First-principles data

methyl-functionalized amorphous SiO<sub>2</sub> (model of SiOCH) with 2.8 Si-CH<sub>3</sub>/nm² and 1.4 OH/nm², inhibitor layer of trimethoxy(propyl)silane (bound by Si(nPr)(OMe)3 + H* → SiC5H13O2* + CH4O), slab cell with a surface area of 1.45 nm² by ωB97M-V//r²SCAN+rVV10 (remark: r2SCAN+rVV10 missed its lab check on layers' densities and losses; another form might fill its gaps; one patch of a glass that a learned potential made; the slab may have a lower form; this layer may not form) → coverage at saturation, defined by site exhaustion or by further molecules gaining over 0.6 eV less than the first 0.7 molecules per nm²